Calculated properties

Compound & System & Functional & Remark & Adiabatic ionization energy [eV] \\
\hline
gaseous CuF(hfac) & name: fluoro(hexafluoroacetylacetonato)copper & PBE0-D3(BJ)//ωB97X-D3(BJ) & not checked against measurements; a ground state's spin is unsure & 10.10 \\
gaseous Mg(acac) & name: (acetylacetonato)magnesium & ωB97M-V//ωB97X-D3(BJ) & not checked against measurements & 5.82 \\
gaseous Hf(OMe)3(OMe2) & name: (dimethyl ether)trimethoxohafnium & ωB97M-V//ωB97X-D3(BJ) & not checked against measurements & 4.02 \\
gaseous Sc(NH2)(OiPr) & name: amido(isopropoxo)scandium & ωB97M-V//ωB97X-D3(BJ) & not checked against measurements & 5.58 \\
gaseous P(iPr)3 & name: triisopropylphosphine & PBE0-D3(BJ)//ωB97X-D3(BJ) & not checked against measurements & 7.03 \\
gaseous V(NtBu)F3 & name: (tert-butylimido)trifluorovanadium & ωB97M-V//ωB97X-D3(BJ) & not checked against measurements; the double hybrid and the other functionals disagree; spin-contaminated; the ion is at best metastable & 9.95 \\
gaseous ScCl2(PMe3) & name: dichloro(trimethylphosphine)scandium & ωB97M-V//ωB97X-D3(BJ) & not checked against measurements & 5.83 \\
gaseous SeH(NiPr2) & name: (diisopropylamido)hydridoselenium & CCSD(T)//ωB97X-D3(BJ) & not checked against measurements; the ion is at best metastable & 7.29 \\